Simulation summary

Pd3Se4 in C2/m by HISS => N(E) within ~0.4 eV of E$_{F}$ 0.324 states/eV per atom
ordered Hf$_{0.5}$Ti$_{3.5}$CN in Pmm2, no. 25, substitutional phosphorus on the carbon site (P$_{\mathrm{C}}$) (site 2 of 2), 1 in every 8 substituted by DFT (LDA) => N(E) within ~0.4 eV of E$_{F}$ 0.601 states/eV per atom
Ca$_{2}$In$_{8}$Ga in P4/mmm, no. 123, neutral carbon interstitial defect (C$_{\mathrm{i}}$), 33 atoms per supercell by DFT-r2SCAN => N(E) within ~0.4 eV of E$_{F}$ 0.417 states/eV per atom
Fe3Al4 in C2/m by vdW-DF-C09 => N(E) within ~0.4 eV of E$_{F}$ 0.636 states/eV per atom, DOS spin polarization near E$_{F}$ -31.94 %, maximum local spin moment 1.873 μ_B